| Crystal | Symmetry | System | Functional | γ$_{surf}$ [J/m²] |
|---|---|---|---|---|
| NiCuAl3 | P3m1 | (11-20) surface, 4.1 Å film | PET-OMat-S (machine-learned potential) | 1.38 |
| CoAg(11$\bar{2}$0) | P$\bar{6}$m2, #187 | film 9.3 angstroms in thickness | DFT (PBEsol) | 1.16 |